DFT results

Crystal	Space group	Case	Method	Result
gallium(II) selenide	-	nanosheet, bilayer, one layer rotated by 180°, Se at the hollow site	hybrid DFT (HSE06)	theoretical VBM–CBM gap 2.3 eV
TiReS2Te2	P3m1, #156	-	DFT (LDA)	electronic density of states near the Fermi level (within about 0.4 eV) 0.839 states/eV per atom